r²SCAN with semicore states run on amorphous InGaO_x (In/Ga = 1/2), Ga atom (bonded to 5 O at 1.84 to 2.10 Å), defect-free, quenched sample 1 (remark: such values missed their lab check; a learned potential made the glass) finished: ⁷¹Ga quadrupolar coupling constant C_Q = -15.2 MHz
rev-vdW-DF2 run on CHCHCHCHCH(a) → CHCHCCHCH(a) + H(a) on the Al-terminated (001) face of θ-CuAl2 finished: transition-state C–H bond length for the bond being broken = 1.53 Å, magnitude of the imaginary frequency at the transition state in the rigid-slab approximation = 851 cm⁻¹, net Bader charge of the adsorbate at the transition state = -2.91 e, ΔZPE‡ (forward) = -0.15 eV